Calculations on AlSc (Pm$\bar{3}$m) (0.2 at.% Al-rich) with RPBE + dilute-defect thermodynamics (remark: the same calculation in r2SCAN missed its lab check on diffusion in compounds; a lower path may exist) yield an E$_{a}$ = E$_{f}$ + E$_{m}$ for diffusion by the Sc interstitial mechanism at 300 °C, effective value of 5.18 eV.